Simulation summary

- GaMoNi2 (No. 123): PET-OMat-S (machine-learned potential) elastic stiffness constant C44 120.2 GPa, VRH Poisson's ratio 0.318, polycrystalline longitudinal sound velocity 5.648 km/s, S-wave velocity of the polycrystalline material 2.918 km/s, θD^el 417.2 K
- AgAl2S3I (Cm): HSE06+BSE n_BSE(589 nm) 2.442